Relaxed structures from a DFT study of SiH3CH3 adsorbed on Co/Si-terminated CoSi(100) precovered with 3.4 CH2CHCH2 per nm²

They can include metastable forms and reference structures, such as a clean host or a free molecule. Learned potentials proposed many of the starting structures, and made any amorphous part.

A slab (C13Co48H26Si49), relaxed in rev-vdW-DF2 with the first 48 atoms held:
136
Lattice="12.4992 0 0 -3.1248 9.3744 0 0 0 27.5" pbc="T T F"
Co 0 2.219 6
Co 6.25 2.219 6
Co 3.125 5.344 6
Co 9.374 5.344 6
Co 0 8.469 6
Co 6.25 8.469 6
Si 0.983 0 6.055
Si 7.232 0 6.055
Si 4.107 3.125 6.055
Si 10.357 3.125 6.055
Si 0.983 6.25 6.055
Si 7.232 6.25 6.055
Si 4.687 0.58 6.874
Si 10.937 0.58 6.874
Co 2.468 1.562 6.929
Co 8.718 1.562 6.929
Si 1.562 3.704 6.874
Si 7.812 3.704 6.874
Co -0.657 4.687 6.929
Co 5.593 4.687 6.929
Si -1.562 6.829 6.874
Si 4.687 6.829 6.874
Co 2.468 7.812 6.929
Co 8.718 7.812 6.929
Co 4.687 2.468 8.21
Co 10.937 2.468 8.21
Co 1.562 5.593 8.21
Co 7.812 5.593 8.21
Co -1.562 8.718 8.21
Co 4.687 8.718 8.21
Si 0.58 1.562 8.264
Si 6.829 1.562 8.264
Si 3.704 4.687 8.264
Si 9.954 4.687 8.264
Si 0.58 7.812 8.264
Si 6.829 7.812 8.264
Co 5.344 0 9.138
Co 11.594 0 9.138
Si 3.125 0.983 9.084
Si 9.374 0.983 9.084
Co 2.219 3.125 9.138
Co 8.469 3.125 9.138
Si 0 4.107 9.084
Si 6.25 4.107 9.084
Co -0.906 6.25 9.138
Co 5.344 6.25 9.138
Si 3.125 7.232 9.084
Si 9.374 7.232 9.084
Co 0.025 2.237 10.42
Co 6.265 2.216 10.405
Co 3.137 5.342 10.41
Co 9.395 5.369 10.42
Co 0.007 8.491 10.415
Co 6.277 8.478 10.417
Si 0.981 0.002 10.514
Si 7.237 0.01 10.474
Si 4.105 3.097 10.498
Si 10.362 3.148 10.477
Si 0.973 6.243 10.483
Si 7.241 6.248 10.498
Si 4.721 0.534 11.325
Si 10.966 0.577 11.303
Co 8.702 1.572 11.311
Si 1.582 3.672 11.316
Si 7.815 3.669 11.341
Co 5.601 4.624 11.309
Si -1.553 6.821 11.322
Si 4.71 6.811 11.257
Co 2.469 7.788 11.308
Co 2.484 1.528 11.398
Co -0.659 4.672 11.384
Co 8.72 7.8 11.413
Co 10.982 2.486 12.548
Co 4.733 2.39 12.585
Co 7.827 5.54 12.568
Co 1.583 5.569 12.559
Co -1.537 8.709 12.601
Co 4.737 8.727 12.556
Si 3.734 4.628 12.806
Si 0.597 7.787 12.828
Si 6.861 7.782 12.844
Si 0.601 1.538 12.875
Si 6.834 1.532 12.887
Si 9.952 4.661 12.868
Co 5.339 6.197 13.307
Si 9.454 0.93 13.377
Si 3.245 7.06 13.371
Co 2.279 3.052 13.466
Co -0.859 6.194 13.464
Co 8.403 9.363 13.531
Si 3.271 0.843 13.636
Co 8.525 2.961 13.575
Si 0.13 3.998 13.605
Si 6.269 4.056 13.574
Si 9.488 7.117 13.623
Co 2.357 9.127 13.555
H 1.679 8.917 14.872
C 2.77 3.596 15.399
C -1.022 5.503 15.439
C -0.258 6.677 15.389
C 8.002 8.469 15.396
C 11.71 0.364 15.546
C 2.886 1.065 15.509
C 2.128 2.35 15.455
C 7.538 2.962 15.484
H 3.849 3.637 15.523
C 6.397 3.923 15.498
C -0.395 4.149 15.457
H 0.828 6.617 15.474
C 8.847 7.236 15.451
C 8.881 3.32 15.584
H 6.925 8.357 15.567
H 4.78 9.334 15.626
H 7.272 1.925 15.677
H 1.078 2.311 15.739
H -1.106 3.363 15.724
H 2.251 4.509 15.689
H 8.276 6.344 15.743
H -0.695 7.62 15.721
Si 3.31 8.98 15.688
H 0.263 0.417 15.83
H 9.131 4.357 15.797
H 10.455 5.581 15.798
H 2.305 0.239 15.943
H 11.102 1.209 15.872
H 6.658 4.9 15.933
H 9.589 2.577 15.951
H 5.529 3.51 16.023
H 3.834 1.161 16.06
H 0.447 4.113 16.16
H 3.761 6.531 16.188
H 9.684 7.375 16.155
H 5.874 0.636 16.642
C 3.285 7.378 16.705
H 2.264 7.081 16.987
H 3.85 7.565 17.633

A slab (C13Co48H26Si49), relaxed in rev-vdW-DF2 with the first 48 atoms held:
136
Lattice="12.4992 0 0 -3.1248 9.3744 0 0 0 27.5" pbc="T T F"
Co 0 2.219 6
Co 6.25 2.219 6
Co 3.125 5.344 6
Co 9.374 5.344 6
Co 0 8.469 6
Co 6.25 8.469 6
Si 0.983 0 6.055
Si 7.232 0 6.055
Si 4.107 3.125 6.055
Si 10.357 3.125 6.055
Si 0.983 6.25 6.055
Si 7.232 6.25 6.055
Si 4.687 0.58 6.874
Si 10.937 0.58 6.874
Co 2.468 1.562 6.929
Co 8.718 1.562 6.929
Si 1.562 3.704 6.874
Si 7.812 3.704 6.874
Co -0.657 4.687 6.929
Co 5.593 4.687 6.929
Si -1.562 6.829 6.874
Si 4.687 6.829 6.874
Co 2.468 7.812 6.929
Co 8.718 7.812 6.929
Co 4.687 2.468 8.21
Co 10.937 2.468 8.21
Co 1.562 5.593 8.21
Co 7.812 5.593 8.21
Co -1.562 8.718 8.21
Co 4.687 8.718 8.21
Si 0.58 1.562 8.264
Si 6.829 1.562 8.264
Si 3.704 4.687 8.264
Si 9.954 4.687 8.264
Si 0.58 7.812 8.264
Si 6.829 7.812 8.264
Co 5.344 0 9.138
Co 11.594 0 9.138
Si 3.125 0.983 9.084
Si 9.374 0.983 9.084
Co 2.219 3.125 9.138
Co 8.469 3.125 9.138
Si 0 4.107 9.084
Si 6.25 4.107 9.084
Co -0.906 6.25 9.138
Co 5.344 6.25 9.138
Si 3.125 7.232 9.084
Si 9.374 7.232 9.084
Co 0.03 2.239 10.42
Co 6.264 2.215 10.408
Co 3.135 5.345 10.415
Co 9.397 5.365 10.414
Co 0.005 8.486 10.416
Co 6.273 8.477 10.422
Si 0.981 0 10.511
Si 7.238 0.009 10.48
Si 4.105 3.099 10.493
Si 10.365 3.146 10.469
Si 0.972 6.245 10.488
Si 7.241 6.251 10.492
Si 4.718 0.529 11.321
Si 10.96 0.578 11.299
Co 8.702 1.577 11.316
Si 1.59 3.677 11.319
Si 7.811 3.671 11.321
Co 5.597 4.627 11.312
Si -1.56 6.823 11.325
Si 4.709 6.819 11.267
Co 2.474 7.786 11.316
Co 2.483 1.528 11.392
Co -0.657 4.674 11.384
Co 8.718 7.805 11.399
Co 10.986 2.49 12.537
Co 4.725 2.385 12.575
Co 7.823 5.531 12.555
Co 1.574 5.574 12.574
Co -1.547 8.714 12.605
Co 4.742 8.751 12.578
Si 0.601 1.547 12.844
Si 3.728 4.631 12.802
Si 9.954 4.657 12.826
Si 0.582 7.773 12.838
Si 6.86 7.788 12.825
Si 6.834 1.541 12.889
Co 5.342 6.198 13.318
Si 9.47 0.963 13.401
Si 3.246 7.064 13.391
Co 2.289 3.048 13.474
Co -0.913 6.2 13.485
Co 2.349 9.133 13.541
Co 11.537 0.015 13.553
Si 3.266 0.836 13.629
Co 8.503 3.006 13.587
Si 0.135 3.993 13.595
Si 6.264 4.038 13.566
Si 9.431 7.117 13.621
H 1.667 8.975 14.86
C 2.793 3.572 15.42
C -0.392 4.089 15.443
C -1.144 5.374 15.413
C 2.932 1.058 15.511
C 2.148 2.327 15.471
C 6.388 3.935 15.488
C 7.884 3.853 15.46
H 8.398 4.812 15.516
C -0.489 6.615 15.459
H 7.77 6.989 15.541
C 8.819 7.314 15.463
C 8.926 8.801 15.471
C 10.953 0.293 15.55
H 3.875 3.603 15.552
H 0.593 6.636 15.611
H 4.765 9.066 15.627
C 8.627 2.685 15.654
H -1.02 3.238 15.728
H 2.276 4.489 15.704
H 10.3 5.323 15.674
Si 3.262 9.04 15.688
H -2.581 9.212 15.668
H 1.096 2.267 15.751
H -1.017 7.502 15.81
H 6.849 9.255 15.822
H 11.123 1.323 15.862
H 5.927 3.012 15.868
H 2.407 0.219 15.987
H 3.9 1.198 16.016
H 8.129 1.777 15.997
H 9.67 2.783 15.951
H 6.011 4.808 16.042
H 0.46 4.144 16.133
H 9.41 6.841 16.26
H 3.103 6.621 16.408
H 6.043 0.904 16.478
C 2.885 7.6 16.864
H 1.832 7.601 17.182
H 3.514 7.699 17.763

A slab (C13Co48H26Si49), relaxed in rev-vdW-DF2 with the first 48 atoms held:
136
Lattice="12.4992 0 0 -3.1248 9.3744 0 0 0 27.5" pbc="T T F"
Co 0 2.219 6
Co 6.25 2.219 6
Co 3.125 5.344 6
Co 9.374 5.344 6
Co 0 8.469 6
Co 6.25 8.469 6
Si 0.983 0 6.055
Si 7.232 0 6.055
Si 4.107 3.125 6.055
Si 10.357 3.125 6.055
Si 0.983 6.25 6.055
Si 7.232 6.25 6.055
Si 4.687 0.58 6.874
Si 10.937 0.58 6.874
Co 2.468 1.562 6.929
Co 8.718 1.562 6.929
Si 1.562 3.704 6.874
Si 7.812 3.704 6.874
Co -0.657 4.687 6.929
Co 5.593 4.687 6.929
Si -1.562 6.829 6.874
Si 4.687 6.829 6.874
Co 2.468 7.812 6.929
Co 8.718 7.812 6.929
Co 4.687 2.468 8.21
Co 10.937 2.468 8.21
Co 1.562 5.593 8.21
Co 7.812 5.593 8.21
Co -1.562 8.718 8.21
Co 4.687 8.718 8.21
Si 0.58 1.562 8.264
Si 6.829 1.562 8.264
Si 3.704 4.687 8.264
Si 9.954 4.687 8.264
Si 0.58 7.812 8.264
Si 6.829 7.812 8.264
Co 5.344 0 9.138
Co 11.594 0 9.138
Si 3.125 0.983 9.084
Si 9.374 0.983 9.084
Co 2.219 3.125 9.138
Co 8.469 3.125 9.138
Si 0 4.107 9.084
Si 6.25 4.107 9.084
Co -0.906 6.25 9.138
Co 5.344 6.25 9.138
Si 3.125 7.232 9.084
Si 9.374 7.232 9.084
Co 0.027 2.239 10.421
Co 6.268 2.217 10.403
Co 3.138 5.344 10.413
Co 9.393 5.364 10.42
Co 0.005 8.488 10.414
Co 6.274 8.476 10.419
Si 0.981 0.001 10.51
Si 7.237 0.009 10.479
Si 4.107 3.1 10.493
Si 10.362 3.149 10.473
Si 0.972 6.245 10.484
Si 7.241 6.246 10.499
Si 4.72 0.531 11.321
Si 10.96 0.575 11.298
Co 8.702 1.57 11.317
Si 1.586 3.677 11.314
Si 7.816 3.667 11.341
Co 5.6 4.627 11.313
Si -1.561 6.824 11.324
Si 4.711 6.815 11.262
Co 2.472 7.787 11.31
Co 2.485 1.529 11.39
Co -0.661 4.678 11.384
Co 8.719 7.802 11.4
Co 10.981 2.486 12.54
Co 4.732 2.387 12.571
Co 7.82 5.535 12.574
Co 1.58 5.572 12.562
Co -1.545 8.716 12.603
Co 4.747 8.735 12.569
Si 0.601 1.547 12.84
Si 3.734 4.629 12.806
Si 0.588 7.784 12.829
Si 6.865 7.785 12.83
Si 6.836 1.532 12.891
Si 9.954 4.663 12.864
Co 5.341 6.202 13.318
Si 9.475 0.937 13.4
Si 3.247 7.062 13.378
Co 11.548 0.003 13.548
Co 2.281 3.054 13.464
Co -0.887 6.207 13.476
Co 2.35 9.128 13.55
Si 3.27 0.844 13.627
Co 8.529 2.974 13.566
Si 0.129 4.002 13.595
Si 6.258 4.048 13.578
Si 9.452 7.116 13.638
H 1.659 8.915 14.86
C 2.746 3.605 15.402
C -1.033 5.458 15.434
C -0.326 6.668 15.414
C 10.915 0.3 15.53
C 2.933 1.085 15.507
C 2.134 2.343 15.456
C 7.584 2.94 15.49
C 8.821 3.582 15.52
H 3.822 3.674 15.542
C 6.301 3.707 15.478
C -0.359 4.13 15.453
H 0.761 6.661 15.509
C 8.858 7.349 15.482
C 8.919 8.84 15.475
H 8.817 4.666 15.628
H 7.824 6.984 15.583
H 4.744 9.248 15.638
H 1.08 2.264 15.727
H -1.035 3.32 15.741
H 2.21 4.511 15.678
Si 3.261 8.988 15.699
H -2.604 9.282 15.688
H 11.042 1.34 15.835
H 7.535 1.893 15.786
H 5.468 3.078 15.814
H 10.435 5.478 15.762
H -0.814 7.579 15.764
H 6.823 9.231 15.796
H 9.679 3.057 15.932
H 2.417 0.248 15.995
H 3.902 1.234 16.007
H 0.493 4.126 16.143
H 6.341 4.625 16.086
H 3.519 6.524 16.255
H 9.481 6.91 16.276
H 5.877 0.706 16.609
C 3.133 7.421 16.763
H 2.099 7.221 17.081
H 3.74 7.579 17.668

A slab (C13Co48H26Si49), relaxed in rev-vdW-DF2 with the first 48 atoms held:
136
Lattice="12.4992 0 0 -3.1248 9.3744 0 0 0 27.5" pbc="T T F"
Co 0 2.219 6
Co 6.25 2.219 6
Co 3.125 5.344 6
Co 9.374 5.344 6
Co 0 8.469 6
Co 6.25 8.469 6
Si 0.983 0 6.055
Si 7.232 0 6.055
Si 4.107 3.125 6.055
Si 10.357 3.125 6.055
Si 0.983 6.25 6.055
Si 7.232 6.25 6.055
Si 4.687 0.58 6.874
Si 10.937 0.58 6.874
Co 2.468 1.562 6.929
Co 8.718 1.562 6.929
Si 1.562 3.704 6.874
Si 7.812 3.704 6.874
Co -0.657 4.687 6.929
Co 5.593 4.687 6.929
Si -1.562 6.829 6.874
Si 4.687 6.829 6.874
Co 2.468 7.812 6.929
Co 8.718 7.812 6.929
Co 4.687 2.468 8.21
Co 10.937 2.468 8.21
Co 1.562 5.593 8.21
Co 7.812 5.593 8.21
Co -1.562 8.718 8.21
Co 4.687 8.718 8.21
Si 0.58 1.562 8.264
Si 6.829 1.562 8.264
Si 3.704 4.687 8.264
Si 9.954 4.687 8.264
Si 0.58 7.812 8.264
Si 6.829 7.812 8.264
Co 5.344 0 9.138
Co 11.594 0 9.138
Si 3.125 0.983 9.084
Si 9.374 0.983 9.084
Co 2.219 3.125 9.138
Co 8.469 3.125 9.138
Si 0 4.107 9.084
Si 6.25 4.107 9.084
Co -0.906 6.25 9.138
Co 5.344 6.25 9.138
Si 3.125 7.232 9.084
Si 9.374 7.232 9.084
Co 0.021 2.242 10.418
Co 6.271 2.243 10.418
Co 3.143 5.347 10.417
Co 9.392 5.347 10.417
Co 0.012 8.467 10.416
Co 6.262 8.469 10.417
Si 4.112 3.146 10.488
Si 10.361 3.146 10.488
Si 0.981 6.231 10.501
Si 7.23 6.231 10.501
Si -2.143 9.366 10.483
Si 4.107 9.367 10.482
Si 4.7 0.575 11.264
Si 10.949 0.575 11.265
Co 2.476 1.553 11.312
Co 8.725 1.556 11.312
Si 1.585 3.67 11.348
Si 7.832 3.671 11.347
Si -1.555 6.802 11.34
Si 4.694 6.804 11.34
Co 2.472 7.762 11.323
Co 8.721 7.762 11.323
Co -0.654 4.678 11.372
Co 5.594 4.68 11.374
Co 4.755 2.491 12.567
Co 11.005 2.49 12.566
Co 1.593 5.533 12.6
Co 7.841 5.534 12.6
Co -1.558 8.713 12.572
Co 4.691 8.716 12.571
Si 0.612 1.558 12.819
Si 6.862 1.56 12.823
Si 0.587 7.765 12.821
Si 6.837 7.766 12.822
Si 3.719 4.668 12.871
Si 9.968 4.67 12.867
Co 2.196 9.347 13.315
Co 8.445 9.347 13.319
Si 3.236 0.876 13.404
Si 9.484 0.879 13.404
Co -0.855 6.161 13.52
Co 5.389 6.167 13.522
Co 2.308 2.958 13.57
Co 8.555 2.964 13.572
Si 3.147 7.2 13.567
Si 9.397 7.2 13.568
Si 0.054 4.04 13.669
Si 6.296 4.042 13.669
C 2.497 2.233 15.54
C 1.743 3.425 15.496
C 0.241 3.47 15.513
C 6.485 3.486 15.519
C 7.986 3.461 15.494
C -1.728 6.205 15.489
C 4.511 6.231 15.495
C -0.436 6.745 15.473
C 5.804 6.77 15.471
C 3.272 7.077 15.488
C 9.537 7.056 15.486
C 8.759 2.283 15.552
H -0.192 2.463 15.61
H 6.063 2.475 15.63
H -0.311 7.826 15.583
H 5.93 7.851 15.571
H 8.48 4.409 15.729
H 1.978 1.297 15.777
H 8.26 1.341 15.806
H 2.249 4.361 15.755
H 4.379 5.182 15.774
H 10.638 5.155 15.764
H 0.405 6.146 15.821
H 6.646 6.173 15.823
H 3.537 2.276 15.874
H 9.803 2.353 15.867
H 9.714 8.043 15.936
H 3.433 8.069 15.938
H 2.413 6.594 15.969
H 8.675 6.582 15.972
H -0.166 4.123 16.301
H 6.073 4.147 16.297
H 11.002 0.272 16.485
C 10.914 0.081 17.568
H 7.625 8.377 17.704
H 1.174 0.001 17.909
H 10.023 0.611 17.935
H 0.119 2.122 18.406
Si -0.047 0.64 18.491
H 12.366 0.255 19.93

A slab (C13Co48H26Si49), relaxed in rev-vdW-DF2 with the first 48 atoms held:
136
Lattice="12.4992 0 0 -3.1248 9.3744 0 0 0 27.5" pbc="T T F"
Co 0 2.219 6
Co 6.25 2.219 6
Co 3.125 5.344 6
Co 9.374 5.344 6
Co 0 8.469 6
Co 6.25 8.469 6
Si 0.983 0 6.055
Si 7.232 0 6.055
Si 4.107 3.125 6.055
Si 10.357 3.125 6.055
Si 0.983 6.25 6.055
Si 7.232 6.25 6.055
Si 4.687 0.58 6.874
Si 10.937 0.58 6.874
Co 2.468 1.562 6.929
Co 8.718 1.562 6.929
Si 1.562 3.704 6.874
Si 7.812 3.704 6.874
Co -0.657 4.687 6.929
Co 5.593 4.687 6.929
Si -1.562 6.829 6.874
Si 4.687 6.829 6.874
Co 2.468 7.812 6.929
Co 8.718 7.812 6.929
Co 4.687 2.468 8.21
Co 10.937 2.468 8.21
Co 1.562 5.593 8.21
Co 7.812 5.593 8.21
Co -1.562 8.718 8.21
Co 4.687 8.718 8.21
Si 0.58 1.562 8.264
Si 6.829 1.562 8.264
Si 3.704 4.687 8.264
Si 9.954 4.687 8.264
Si 0.58 7.812 8.264
Si 6.829 7.812 8.264
Co 5.344 0 9.138
Co 11.594 0 9.138
Si 3.125 0.983 9.084
Si 9.374 0.983 9.084
Co 2.219 3.125 9.138
Co 8.469 3.125 9.138
Si 0 4.107 9.084
Si 6.25 4.107 9.084
Co -0.906 6.25 9.138
Co 5.344 6.25 9.138
Si 3.125 7.232 9.084
Si 9.374 7.232 9.084
Co 0.021 2.22 10.41
Co 6.27 2.218 10.411
Co 3.144 5.361 10.414
Co 9.393 5.365 10.419
Co 0.015 8.48 10.425
Co 6.266 8.48 10.421
Si 4.109 3.128 10.469
Si 10.361 3.13 10.472
Si 0.986 6.254 10.493
Si 7.234 6.255 10.495
Si -2.145 9.368 10.514
Si 4.105 9.369 10.505
Si 4.716 0.56 11.313
Si 10.973 0.564 11.312
Co 2.463 1.56 11.335
Co 8.721 1.561 11.327
Si 1.574 3.664 11.338
Si 7.823 3.665 11.338
Co -0.648 4.642 11.31
Co 5.6 4.643 11.303
Si -1.55 6.822 11.288
Si 4.693 6.823 11.282
Co 2.474 7.792 11.393
Co 8.727 7.788 11.41
Co 4.737 2.478 12.551
Co 10.992 2.483 12.557
Co 1.585 5.541 12.55
Co 7.831 5.537 12.553
Co -1.529 8.714 12.628
Co 4.706 8.718 12.615
Si 6.839 1.556 12.835
Si 3.715 4.656 12.828
Si 9.956 4.651 12.837
Si 0.6 1.554 12.883
Si 0.622 7.79 12.857
Si 6.861 7.788 12.856
Co -0.869 6.193 13.309
Co 5.369 6.2 13.305
Si 3.224 0.902 13.424
Si 9.469 0.892 13.401
Co 8.45 9.331 13.528
Co 8.551 2.945 13.566
Co 2.312 2.97 13.566
Si 0.057 4.07 13.577
Si 6.292 4.08 13.575
Si 3.241 7.072 13.604
Si 9.51 7.071 13.608
Co 2.208 9.341 13.557
C 8.174 8.424 15.447
C 11.92 0.303 15.535
C 7.633 2.942 15.498
C 1.446 3.063 15.521
C 8.967 3.373 15.547
C 2.747 3.582 15.5
C 0.201 3.904 15.498
C 6.445 3.862 15.491
C 8.971 7.156 15.464
C 2.842 7.259 15.49
C 2.865 8.755 15.476
C 4.854 0.197 15.585
H 2.906 4.658 15.587
H 3.851 9.21 15.609
H 0.495 0.317 15.732
H 7.423 1.895 15.73
H 9.197 4.428 15.704
H 1.842 6.862 15.724
H 7.101 8.344 15.652
H 1.322 2.026 15.831
H 8.372 6.287 15.761
H 4.978 1.243 15.875
H 11.361 1.175 15.878
H 9.736 2.679 15.89
H 3.565 2.958 15.861
H 0.778 9.116 15.882
H -0.661 3.406 15.96
H 5.559 3.421 15.964
H 6.657 4.833 15.966
H 0.345 4.89 15.967
H 9.862 7.228 16.112
H 3.598 6.811 16.155
H -1.053 8.953 17.767
H 9.253 8.782 18.776
H 1.186 1.432 19.044
Si -1.865 9.315 18.972
H -1.028 7.505 20.456
C -1.088 8.601 20.523
H -0.07 8.988 20.671
H -1.683 8.855 21.412

A slab (C12Co48H20Si48), relaxed in rev-vdW-DF2 with the first 48 atoms held:
128
Lattice="12.4992 0 0 -3.1248 9.3744 0 0 0 27.5" pbc="T T F"
Co 0 2.219 6
Co 6.25 2.219 6
Co 3.125 5.344 6
Co 9.374 5.344 6
Co 0 8.469 6
Co 6.25 8.469 6
Si 0.983 0 6.055
Si 7.232 0 6.055
Si 4.107 3.125 6.055
Si 10.357 3.125 6.055
Si 0.983 6.25 6.055
Si 7.232 6.25 6.055
Si 4.687 0.58 6.874
Si 10.937 0.58 6.874
Co 2.468 1.562 6.929
Co 8.718 1.562 6.929
Si 1.562 3.704 6.874
Si 7.812 3.704 6.874
Co -0.657 4.687 6.929
Co 5.593 4.687 6.929
Si -1.562 6.829 6.874
Si 4.687 6.829 6.874
Co 2.468 7.812 6.929
Co 8.718 7.812 6.929
Co 4.687 2.468 8.21
Co 10.937 2.468 8.21
Co 1.562 5.593 8.21
Co 7.812 5.593 8.21
Co -1.562 8.718 8.21
Co 4.687 8.718 8.21
Si 0.58 1.562 8.264
Si 6.829 1.562 8.264
Si 3.704 4.687 8.264
Si 9.954 4.687 8.264
Si 0.58 7.812 8.264
Si 6.829 7.812 8.264
Co 5.344 0 9.138
Co 11.594 0 9.138
Si 3.125 0.983 9.084
Si 9.374 0.983 9.084
Co 2.219 3.125 9.138
Co 8.469 3.125 9.138
Si 0 4.107 9.084
Si 6.25 4.107 9.084
Co -0.906 6.25 9.138
Co 5.344 6.25 9.138
Si 3.125 7.232 9.084
Si 9.374 7.232 9.084
Co 0.032 2.239 10.418
Co 6.267 2.224 10.407
Co 3.133 5.338 10.414
Co 9.396 5.363 10.417
Co 0.004 8.48 10.419
Co 6.27 8.476 10.425
Si 7.236 0.001 10.488
Si 4.105 3.113 10.49
Si 10.367 3.145 10.469
Si 0.971 6.239 10.492
Si 7.239 6.248 10.497
Si -2.144 9.372 10.506
Si 4.699 0.541 11.29
Si 10.965 0.572 11.299
Co 8.708 1.572 11.31
Si 1.595 3.675 11.324
Si 7.818 3.676 11.324
Co 5.595 4.645 11.318
Si -1.553 6.814 11.334
Si 4.694 6.828 11.279
Co 2.486 7.763 11.291
Co 2.483 1.527 11.383
Co -0.653 4.666 11.388
Co 8.716 7.796 11.399
Co 10.99 2.482 12.534
Co 4.734 2.423 12.562
Co 7.828 5.529 12.57
Co 1.58 5.576 12.581
Co -1.563 8.709 12.597
Co 4.755 8.766 12.606
Si 0.605 1.54 12.835
Si 6.848 1.58 12.842
Si 3.721 4.662 12.814
Si 9.958 4.65 12.834
Si 0.58 7.792 12.846
Si 6.869 7.785 12.827
Co 5.323 6.227 13.34
Co 2.287 9.266 13.345
Si 9.475 0.956 13.4
Si 3.224 7.157 13.434
Co 2.313 3.031 13.479
Co -0.889 6.183 13.493
Co 11.547 0.005 13.555
Si 3.286 0.825 13.604
Co 8.507 3.003 13.592
Si 0.148 3.979 13.601
Si 6.262 4.073 13.581
Si 9.449 7.101 13.623
C 2.823 3.549 15.432
C -0.414 4.029 15.44
C -1.111 5.347 15.426
C 3.072 1.016 15.522
C 2.258 2.267 15.49
C 7.878 3.672 15.487
C 6.388 3.849 15.493
C -0.431 6.573 15.478
H 7.796 6.952 15.543
C 8.843 7.282 15.463
C 8.953 8.768 15.468
C 10.984 0.264 15.556
C 8.513 2.425 15.607
H 3.901 3.651 15.556
H 0.653 6.587 15.629
H 1.199 2.158 15.735
H 11.393 3.207 15.657
H 2.25 4.429 15.724
H 8.462 4.573 15.683
H 10.33 5.327 15.677
H -2.55 9.176 15.655
H 7.91 1.54 15.833
H 5.87 2.934 15.818
H -0.953 7.463 15.832
H 6.881 9.227 15.834
H 11.166 1.29 15.873
H 2.573 0.171 16.011
H 4.065 1.159 15.974
H 9.528 2.405 15.999
H 6.053 4.706 16.096
H 0.41 4.004 16.166
H 9.44 6.809 16.256
